amorphous form of InGaZnO4, In atom (bonded to 6 O; to 5 O without the defect; 3.87 Å from the defect) at an O vacancy (charge +2; the missing O was bonded to 1 In, 2 Ga and 1 Zn; nearest metals In at 2.3 Å, Zn at 2.3 Å, Ga at 2.4 Å, Ga at 2.7 Å and Ga at 2.9 Å) by LAK on r²SCAN geometries (remark: such values missed their lab check, which had only other elements; a learned potential made the glass; includes a lasting rearrangement of the glass) → C_Q (e²qQ/h) of ¹¹⁵In -188 MHz